{"formula": "TlFeScCl6", "sg": "C2, no. 5", "xc": "r2SCAN+U+rVV10", "absolute local spin moment on Fe including SOC [Bohr magnetons]": 3.62}
{"formula": "AuInSnS3", "sg": "Cmcm, no. 63", "xc": "r2SCAN shifted to the HSE06 gap", "long-wavelength index of refraction": 3.16, "electronic contribution to the dielectric constant": 9.98, "refractive index at 589 nm": 3.99, "birefringence Δn at long wavelengths": 0.183, "birefringence at 589 nm": 0.166, "direct absorption onset at α = 1 μm⁻¹ [eV]": 1.44}